Calculated properties

Formula, System, Functional, Remark, Energy of the crystal that it was cut from relative to the bulk monoclinic (P21/c) phase [meV per cation]
"free-standing ZrO2 slab (parent phase: polar orthorhombic Pca21, orientation: (101), cation layers: 8)", "polar axis c, with 2 × (OH⁻ added on the positive face and H⁺ added on the negative face) per 37 Å² cell", LDA on r²SCAN+rVV10 geometries, not checked against measurements, 40.1
a free-standing (010) film of 3 cation layers cut from polar orthorhombic (Pca21) Hf0.5Zr0.5O2, "polar axis c, Hf and Zr in alternate planes, bare", HSE06 on r²SCAN+rVV10 geometries, not checked against measurements, 66.5
free-standing (111) slab of nonpolar orthorhombic (Pbcn) HfO2 with 4 cation layers, "indexed on a 4.9 × 5.7 × 5.2 Å cell, bare", one-shot HSE06 on r²SCAN+rVV10 orbitals and geometries, not checked against measurements, 65.4